Task: estimate the r2SCAN+U result for Na2BaU2O7 [I4/mmm, tetragonal].
Answer: barium 5p occupation number per atom 5.9, occupied Ba 5p band centre relative to the VBM -11.93 eV, uranium 6d occupation number per atom 1.6, occupied U 6d band centre relative to the VBM -3.83 eV, uranium 5f occupation number per atom 2.6 and occupied U 5f band centre relative to the VBM -1.55 eV

Q: What does r2SCAN give for Ca3Ag4In4 [Immm]?
A: The silver 4d occupation number per atom is 9.8, the mean energy of the filled silver 4d states measured from the Fermi level is -5.27 eV, the indium 5s occupation number per atom is 1.4, the mean energy of the filled indium 5s states measured from the Fermi level is -5.59 eV, the indium 5p occupation number per atom is 2.7 and the mean energy of the filled indium 5p states measured from the Fermi level is -2.55 eV.

Q: What does r2SCAN+U+rVV10 give for TlCuScCl6 [C2, monoclinic]?
A: The chlorine 3p occupation number per atom is 5.5 and the occupied Cl 3p band centre relative to the VBM is -2.08 eV.

Q: What does r2SCAN+U give for Ba2Cu2VF12 [P-1]?
A: The barium 5p occupation number per atom is 6.0, the occupied Ba 5p band centre relative to the VBM is -10.17 eV, the copper 3d occupation number per atom is 9.1, the occupied Cu 3d band centre relative to the VBM is -3.06 eV, the vanadium 3d occupation number per atom is 2.7 and the occupied V 3d band centre relative to the VBM is -4.08 eV.

Q: What does r2SCAN+rVV10 give for RbCeS2 [R-3m]?
A: The rubidium 4p occupation number per atom is 6.0, the occupied Rb 4p band centre relative to the VBM is -11.81 eV, the cerium 5d occupation number per atom is 1.7, the cerium 4f occupation number per atom is 1.2, the occupied Ce 4f band centre relative to the VBM is -0.33 eV and the sulfur 3p occupation number per atom is 4.8.

Task: estimate the r2SCAN+U result for Rb2NpO2Cl4 [C2/m, monoclinic].
Answer: rubidium 4p occupation number per atom 6.0, occupied Rb 4p band centre relative to the VBM -8.53 eV, neptunium 6d occupation number per atom 1.8, occupied Np 6d band centre relative to the VBM -2.76 eV, neptunium 5f occupation number per atom 3.8 and occupied Np 5f band centre relative to the VBM -1.34 eV

Q: What does r2SCAN+rVV10 give for Ra2NpS6 [P42/nmc, tetragonal]?
A: The neptunium 6d occupation number per atom is 2.4, the neptunium 5f occupation number per atom is 4.0, the occupied Np 5f band centre relative to the VBM is -0.86 eV, the sulfur 3p occupation number per atom is 4.7 and the occupied S 3p band centre relative to the VBM is -2.54 eV.

Task: estimate the r2SCAN result for Ni3Si [I4/mmm].
Answer: nickel 3d occupation number per atom 8.9, mean energy of the filled nickel 3d states measured from the Fermi level -2.17 eV, silicon 3p occupation number per atom 3.1 and mean energy of the filled silicon 3p states measured from the Fermi level -5.07 eV